Calculated properties

r²SCAN+D4 gives Sb₂As₂Te₃ (R3̄m) an average volume per atom of 29 Å³ per atom.
r2SCAN meta-GGA gives CaPd6TiSe2S6 (R-3) an average volume per atom of 18 Å³ per atom.